Simulation summary

r2SCAN+DMFT at 600 K with a fixed double counting, paramagnetic, from the conductivity under 0.5 eV run on Fe2Ge [P-62m, no. 189] finished: plasma energy of the conductivity under 0.5 eV by DMFT = 3.81 eV
r2SCAN+DMFT at 600 K with no U on the anions, paramagnetic, from the conductivity under 0.5 eV run on Ti3SiN2 [P63/mmc] finished: plasma energy of the conductivity under 0.5 eV by DMFT = 3.96 eV
r2SCAN+DMFT at 600 K with no U on the anions and a fixed double counting, paramagnetic, from the conductivity under 0.5 eV run on Heusler Co2MnSb finished: plasma energy of the conductivity under 0.5 eV by DMFT = 3.39 eV
r2SCAN+DMFT at 600 K with a fixed double counting, paramagnetic, from the conductivity under 0.5 eV run on platinum manganese [P4/mmm, no. 123] finished: plasma energy of the conductivity under 0.5 eV by DMFT = 4.23 eV